Computed values

Formula & Space group & Case & Theory & Remark & Result \\
\hline
bare TiSi₂ (001) substrate (C54 phase) & - & Cl atom (bonded to W) of intact adsorbed WCl5, coverage 0.64 × 10¹⁴ cm⁻² & r²SCAN ΔSCF on r²SCAN+rVV10 geometries & its lab check passed, but had no case like this; the thin slab distorts; the surface is metastable, as it has a lower form; at best metastable, as a reacted form is lower; a charge-transfer final state, so the main line may lie higher & core-level Cl 2p3/2 binding energy (from the Fermi level, calibrated to one measured line) 197.35 eV \\
rutile MgF2 & P42/mnm & Br on F's site, in the growth that favours it most, with chemical potentials relative to the elements of -2.57 eV for Br and -5.76 eV for F & r²SCAN with HSE06 band edges & not checked against measurements & formation energy with Fermi level at valence band top (charge +1) 0.02 eV; formation energy with Fermi level at valence band top (charge 0) 2.38 eV; formation energy with Fermi level in mid gap 2.38 eV \\
gaseous CoCp(CO)(NMe3) & - & name: carbonyl(cyclopentadienyl)(trimethylamine)cobalt & binary-encounter-Bethe (BEB) theory on Hartree-Fock orbitals with an ωB97M-V threshold & not checked against measurements; a ground state's spin is unsure & peak total electron-impact ionization cross section 26.0 Å²; electron energy at the peak of the ionization cross section 84 eV \\
amorphous 3:1:1 indium-gallium-zinc oxide & - & Zn atom (bonded to 4 O; 2.98 Å from the defect) at an O vacancy holding two H (charge 0; as two H on metals; the missing O was bonded to 3 In and 1 Zn; nearest metals In at 2.1 Å, In at 2.1 Å, Zn at 2.3 Å, In at 2.5 Å and Zn at 2.9 Å) & r2SCAN & not checked against measurements; a learned potential made the glass; with the core hole its sign may differ & initial-state Zn 1s binding-energy shift (relative to its element's mean in the defect-free film) 0.16 eV; initial-state Zn 1s binding-energy shift (relative to the same atom without the defect) 0.15 eV \\
amorphous Ga-Zn oxide (Ga:Zn = 5:1) & - & O atom (bonded to 2 Ga and 1 Zn at 1.85 to 2.00 Å) (the lower in coupling of 2 such), defect-free, quenched sample 7 & HSE06 on r²SCAN geometries & such values missed their lab check; a learned potential made the glass & quadrupole coupling C_Q of ¹⁷O 5.32 MHz \\
Si-H bond oxidation by ClO⁻ in water, with the Si(OSiH₃)₂(SiH₃)-H cluster representing silicon's native oxide & - & 3 additional explicit water molecules, 1 M etchant, stepwise oxidation & LC-ωPBE-D3(BJ)/SMD//B3LYP-D4 & this method missed its lab check; only the oxidant's O transfer was searched, and its Cl transfer may be much faster & Gibbs energy barrier at 25 °C (largest rise from the reactants or any minimum reached first) 86.8 kJ/mol; log10 of the Eyring rate per bond in s⁻¹ (25 °C, 1 mol/L of etchant) -2.4 \\
gaseous Hf(CF3)(NMe2)3 & - & name: tris(dimethylamido)(trifluoromethyl)hafnium & r²SCAN-D4//ωB97X-D3(BJ) & not checked against measurements & vertical ionization energy 7.54 eV; adiabatic ionization energy (the cation is rearranged) 5.76 eV \\
gaseous MoOCl(NMe2) & - & name: chloro(dimethylamido)oxomolybdenum & G0W0@ωB97X-D3(BJ)//ωB97X-D3(BJ) & not checked against measurements; a ground state's spin is unsure & binding energy of occupied level 1 (counted from the highest, with levels of like energy grouped) 7.9 eV; binding energy of occupied level 2 (counted from the highest, with levels of like energy grouped) 8.7 eV; binding energy of occupied level 3 (counted from the highest, with levels of like energy grouped) 9.6 eV; binding energy of occupied level 4 (counted from the highest, with levels of like energy grouped) 10.2 eV; binding energy of occupied level 5 (counted from the highest, with levels of like energy grouped) 11.3 eV; binding energy of occupied level 6 (counted from the highest, with levels of like energy grouped) 11.3 eV \\
cubic gallium antimonide & F4̄3m & Ga recoil, PKA bonded to 4 Sb, 144-atom supercell, T = 0 K, recoil about 3° off [111] and 3° from the direction to a bonded neighbor, impact parameter 0.1 Å with the Sb atom 2.6 Å ahead, single trajectory at a PKA energy of 14.3 eV & r²SCAN molecular dynamics & the pseudopotentials are a few % off in the closest collision & kinetic energy of the struck atom (at 6.61 fs) 13.26 eV; kinetic energy of the struck atom (at 8.47 fs) 12.41 eV; kinetic energy of the struck atom (at 12.41 fs) 9.41 eV; kinetic energy of the struck atom (at 17.16 fs) 4.17 eV; kinetic energy of the struck atom (at 26.77 fs) 0.30 eV; kinetic energy of the struck atom (at 38.44 fs) 1.94 eV \\
Si2H6 adsorbed on Co/Si-terminated CoSi(100) precovered with 1.3 iPr-amd per nm² & - & 1.56 nm² cell, iPr-amd: N,N'-diisopropylacetamidinate & RPBE//rev-vdW-DF2 & the same calculation in rev-vdW-DF2 missed its lab check on clean surfaces; it may split as it lands & adsorption energy (negative if bound) -0.72 eV \\
an O vacancy near the interface of Si2N2O on Si(001) & - & 4.5 Å into the amorphous Si2N2O from interface 1, at a site bonded to 2 Si, Fermi level at the VBM of Si, against O2 molecules & HSE06 & one site in one model; not checked against measurements & formation energy (charge 0) 4.45 eV \\
hydroxylated monoclinic HfO2(-111), with 2.3 terminal OH and 2.3 bridging OH per nm² & - & C atom (in C4H11HfN2; bonded to 2 H, N and Hf) of the adsorbed product of the step O-Hf(NMe2)3* → O-Hf(NMe2)(NMeCH2)* + HNMe2 (earlier: Hf(NMe2)4 binds at O-H and loses NMe2 as HNMe2), coverage 0.76 per nm² & HSE06 ΔSCF on r²SCAN+rVV10 geometries & not checked against measurements; the product may have lower forms & core-level C 1s binding-energy shift (relative to C bonded to 3 H and N in gaseous Hf(NMe2)4, a mean over 8 such atoms) -2.28 eV \\
amorphous In-Ga-O with In:Ga = 2:1 & - & In atom (bonded to 5 O and 1 H; to 5 O without the defect; 1.98 Å from the defect) at interstitial H (charge -1; as H on metal; nearest metals In at 1.8 Å, In at 2.0 Å, In at 3.0 Å, In at 3.4 Å and Ga at 3.5 Å) & r2SCAN & such values missed their lab check, which had only other elements; a learned potential made the glass; usually not the lowest form at this charge; includes a lasting rearrangement of the glass & quadrupole coupling C_Q of ¹¹⁵In 189 MHz; field-gradient asymmetry η 0.73 \\
amorphous In₂O₃ & - & In atom (bonded to 5 O at 2.04 to 2.20 Å), defect-free, melt-quenched sample 7 & HSE06 on r²SCAN geometries & such values missed their lab check, which had only other elements; a learned potential made the glass & quadrupole coupling C_Q of ¹¹⁵In 115 MHz \\
a-Hf₂Si₂O₅N₂ & - & one He atom, at one cell's bottleneck, in a ring of 3 Hf, 2 Si, 2 N and 3 O atoms, centred 1.93 Å from the nearest atom of the undisturbed glass, closest contact He to O 2.08 Å & transition-state theory on r²SCAN+rVV10 & not checked against measurements; a learned potential made the glass; uncertain by an order of magnitude or more; a real film may be far more permeable & log10 of the permeability in mol/(m s Pa) (that cell's, dilute gas, 25 °C) -28.4; log10 of the permeability in mol/(m s Pa) (that cell's, dilute gas, 200 °C) -22.8; log10 of the permeability in mol/(m s Pa) (that cell's, dilute gas, 400 °C) -20.0; log10 of the permeability in mol/(m s Pa) (that cell's, dilute gas, 900 °C) -17.2 \\
clean W(110) surface & - & O atom (in CO; bonded to C, and to W of the surface; one of 2 alike) of the adsorbed product of the step Co(C5H5)(CO)* → Co(C5H5)* + CO* (earlier: CoCp(CO)2 dissociates at its bond to CO), coverage 0.88 × 10¹⁴ cm⁻² & RPBE ΔSCF on r²SCAN+rVV10 geometries & not checked against measurements; the product may have lower forms & core-level O 1s binding-energy shift (relative to O bonded to C in gaseous CoCp(CO)2, after adding the adsorbate-free surface's work function) -3.14 eV \\
monoclinic arsenic(III) selenide & - & point defect Rh_As, Wyckoff site 4e with 3 Se neighbors at an average distance of 2.42 Å, chemical potentials set to those of the pure elements & r²SCAN+rVV10 with HSE06 band edges & not checked against measurements & formation energy with Fermi level in mid gap 0.49 eV; most stable charge with Fermi level in mid gap 0.00 e \\
splitting of chemisorbed SiCl₂F₂ into adsorbed SiClF₂ and a chlorine adatom on Si-terminated Mo₅Si₃(110) & - & - & rev-vdW-DF2 & this method missed its lab check & activation barrier from the adsorbed reactant 0.49 eV; energy of the transition state relative to the gas-phase reactant 0.15 eV \\
Al₇BN₈ & Cm & Er substitutional on B, an ordered alloy & DD-RSH-CAM & this charge state isn't settled & distance from the Er atom to its nearest neighbour, N (charge +1) 2.17 Å; displacement of the Er atom from the lattice site (charge +1) 0.15 Å; distance from the Er atom to its nearest neighbour, N (charge 0) 2.19 Å; displacement of the Er atom from the lattice site (charge 0) 0.18 Å; distance from the Er atom to its nearest neighbour, N (charge -2) 2.17 Å; displacement of the Er atom from the lattice site (charge -2) 0.16 Å \\
decomposition of surface-bound IrCl₃ to surface-bound IrCl₂ and Cl on Si-terminated IrSi(011) (b < a < c) bearing an Si precoverage of 7.6 per nm² & - & periodic surface cell of 1.57 square nanometres & harmonic transition-state theory on rev-vdW-DF2 & this method missed its lab check on clean surfaces' barriers; an adsorbed state may be short-lived; it may split as it lands; no saddle, as the path falls straight to the products; may be too fast, as any rise to the separated fragments isn't counted & log10 of the forward rate constant in s⁻¹ (200 °C) 12.4; log10 of the forward rate constant in s⁻¹ (300 °C) 12.5; log10 of the forward rate constant in s⁻¹ (400 °C) 12.6 \\
Ca-substituted InSb (F-43m, 3.12% Ca occupancy on the In site, 4.5×10²⁰ cm⁻³) & - & non-SOC calculation, ordered array of charge-neutral dopants, undoped r2SCAN+rVV10 cell parameters & TASK on r²SCAN geometries & not checked against measurements & band velocity relative to the undoped band's (corrected for the array's band folding, at the Fermi surface) 0.87; spectral weight kept by the unfolded band (at the Fermi surface) 91 %; share of the band on Ca (at the Fermi surface) 1.5 %; share of the band on the replaced atom before doping (at the Fermi surface) 0.6 % \\
interstitially incorporated Sn in amorphous Ni₅₀Ta₅₀ & - & initially placed in the largest voids and relaxed, averaged over sites & r2SCAN & this method missed its lab check; a learned potential made the glass; some hops end in hardly any well; single hops understate the barrier to diffusion & barrier of the easiest single hop 1.68 eV \\
amorphous Si:H at 10 at.% H concentration (cell composition H₁₂Si₁₀₈) & - & reaction Si-H + NH3 → Si-NH2 + H2 of one molecule with one Si-H bond, Si–H bond of 1.51 Å selected to give a low product energy, with 1 H and 3 Si around the attacked Si and 1 Si on the leaving H & PBE0-D3(BJ) on r²SCAN+rVV10 geometries & not checked against measurements; a learned potential made the glass; some cells of the glass have a lower form & energy of the molecule beside the bond before it reacts (relative to the free gas and the empty glass) -0.07 eV \\
BH₃ coadsorbed with acac on Ir(111) (acac preadsorbed at 1.9 nm⁻²) & - & 1.61 nm² cell, acac: acetylacetonate & r²SCAN+rVV10//rev-vdW-DF2 & the same calculation in rev-vdW-DF2 missed its lab check on clean surfaces & adsorption energy (negative if bound) -3.09 eV \\